Relaxed structures from a DFT study of the aqueous cleavage of the Sn-O bond of Sn(OH)3-OIn(OH)2(H2O) (a cluster model of an oxide of In, Ga, Zn or Sn, such as IGZO or ITO) by HCl; 3 further explicit waters, its parts already together

They can include metastable forms and fragments. Learned potentials proposed many of the starting structures.

An intermediate (1 Cl, 14 H, 1 In, 10 O and 1 Sn atoms, singlet), relaxed in B3LYP-D4 in a continuum of water:
27
pbc="F F F"
O -1.727 0.989 3.066
In -0.615 0.708 1.356
O 0.279 -1.26 1.888
O -1.214 2.814 0.658
O 0.467 0.668 -0.485
Sn 0.864 -0.933 -1.88
O 0.481 0.363 -3.418
O 1.186 -2.234 -0.281
O -1.143 -1.457 -1.656
Cl 3.276 -0.196 -1.673
O 1.271 1.63 2.297
O -2.286 -0.202 0.218
O 1.271 -2.351 -3.3
H -1.152 0.919 3.844
H 0.649 -1.708 1.034
H -2.066 3.117 1.015
H -1.288 2.896 -0.308
H 0.241 1.23 -3.057
H -0.363 -1.877 2.275
H -1.617 -1.304 -2.488
H 2.137 -2.381 -0.162
H 1.224 2.595 2.403
H 2.085 1.464 1.793
H -1.878 -0.751 -0.565
H -2.819 -0.815 0.749
H 1.504 -3.188 -2.869
H 1.232 1.265 -0.453

The products' complex (1 Cl, 14 H, 1 In, 10 O and 1 Sn atoms, singlet), relaxed in B3LYP-D4 in a continuum of water:
27
pbc="F F F"
O -1.012 -1.713 1.021
In 0.551 -2.236 -0.266
O -0.853 3.807 -1.171
O 0.84 -4.06 -1.151
O 1.981 -0.713 -0.337
Sn -0.822 2.264 0.158
O -1.636 0.885 -1.124
O 0.252 3.337 1.505
O -0.488 0.657 1.606
Cl -3.032 2.696 1.185
O -0.53 -1.271 -1.994
O 1.567 -3.139 1.621
O 1.041 1.561 -0.726
H -1.863 -1.766 0.56
H -0.773 -0.333 1.363
H 2.49 -3.412 1.48
H 0.494 -4.032 -2.056
H -2.548 0.671 -0.873
H -1.392 3.575 -1.944
H -0.818 0.854 2.497
H 0.118 4.285 1.348
H -0.947 -0.396 -1.679
H 0.053 -1.049 -2.738
H 1.591 -2.532 2.379
H 1.769 2.19 -0.601
H 1.432 0.594 -0.52
H 2.535 -0.723 0.458
